{"compound": "AgCd₂TaF₆", "space_group": "#162", "method": "r2SCAN meta-GGA", "width of the clear window above the lowest plasmon [eV]": 1.06, "width of the hyperbolic range of photon energy [eV]": 2.82, "chroma C*": 3, "lightness L*": 84, "redness a*": -1, "yellowness b*": 3}
{"compound": "Ca₅Ga₃", "space_group": "#140", "method": "PBEsol, at 300 K with vibrations", "volume at 300 K with vibrations by PBEsol [Å³ per atom]": 28.69}
{"compound": "Y₂Br₃", "space_group": "#12", "method": "r2SCAN meta-GGA", "electronic permittivity": 6.93}
{"compound": "Ba₂Pt", "space_group": "#164", "method": "DFT (PBEsol)", "resistivity at 300 K [μΩ cm]": 23.0}
{"compound": "ordered W₀.₅Mo₀.₅Se₂", "space_group": "#187", "method": "r2SCAN meta-GGA", "density-of-states mass of the electrons [mₑ]": 2.08, "electron mass in the lightest direction [mₑ]": 0.55, "electrons' distance to the next band at their edge [eV]": 0.33, "density-of-states mass of the holes [mₑ]": 1.86, "hole mass in the lightest direction [mₑ]": 0.49, "hole mass in the heaviest direction [mₑ]": 20.44}
{"compound": "AgBiSBr₂", "space_group": "#63", "method": "r2SCAN+rVV10", "density [g/cm³]": 6.54, "cohesive energy [eV/atom]": 2.92}
{"compound": "NaAuTe2", "space_group": "C2/m", "method": "r2SCAN+rVV10", "density [g/cm³]": 6.51, "energy above competing phases [meV/atom]": 21, "cohesive energy [eV/atom]": 2.94, "states at Fermi level [per eV per atom]": 0.15}
{"compound": "VIrSi", "space_group": "#62", "method": "r2SCAN meta-GGA", "density [g/cm³]": 10.69, "energy above competing phases [meV/atom]": -119, "cohesive energy [eV/atom]": 6.29, "states at Fermi level [per eV per atom]": 0.07}